DFT results

Crystal, Symmetry, Case, Functional, Result, expt.
CoNi5, "P2/m, #10", (100)-plane biaxial strain: +1.5%, PBEsol+SOC, electronic DOS in a window of about ±0.2 eV centered on the Fermi energy 1.420 states/eV per atom; maximum spin magnetic moment on a single atom 1.705 μB; highest atom-resolved orbital moment m_L in absolute value 0.074 μB, -
BaSrGeAs2, "P2_1, #4", -, DFT (LDA), calculated E_g^dir 0.777 eV, -
SnS, "P6_3/mmc, #194", -, DFT-PBEsol, mass per unit volume 5.271 g/cm^3; mean nearest-neighbor separation 2.888 Å; cell parameter a 3.874 Å; unit-cell parameter c 7.309 Å; shortest Sn nearest-neighbor distance 2.888 Å, "SnS (orthorhombic, Pnma): density 5.22 g/cm³ (298 K)"
Sc2SiSe, "R-3m, #166", keeping the Sc2SiS lattice, optB88-vdW, electronic DOS in a window of about ±0.2 eV centered on the Fermi energy 0.251 states/eV per atom; Fermi velocity averaged over the Fermi surface 4.966 10⁵ m/s, -
ZrSn3Se6Te2, "P3m1, #156", -, DFT (LDA), calculated E_gap 0.00 eV, -
LaRu12, "I4/mmm, #139", -, DFT-r2SCAN, electronic DOS in a window of about ±0.4 eV centered on the Fermi energy 1.297 states/eV per atom, -
Mo3AsP2, "R32, #155", "R32 chemical order, 67% hetero-pairs", DFT-PBEsol, electronic DOS in a window of about ±0.4 eV centered on the Fermi energy 0.424 states/eV per atom, -
NaLiRaSnSe4, "I-4, #82", (001)-plane biaxial strain: -2.4%, DD-r2SCANH, calculated E_g^dir 3.553 eV; median of the optical transition energies 7.090 eV, -
ScAl2Ga6, P6/mmm, -, vdW-DF3-opt2, atomic volume 17.7 Å³ per atom, -
ScCN2F, Cmcm, -, MS1, conduction-band effective mass 0.57 mₑ, -
TaPd, "P4/nmm, #129", "ε_[100] = -2%, uniaxial", EAM (force field), "E_strain 1.076 meV per atom; σ (uniaxial, tension positive) -0.989 GPa", -
Y3InS6, Cmc21, -2.25% uniaxial strain along [100], DFT-HSE06, largest S–ligand distance in the first coordination shell 2.916 Å; average lateral strain 0.533 %, -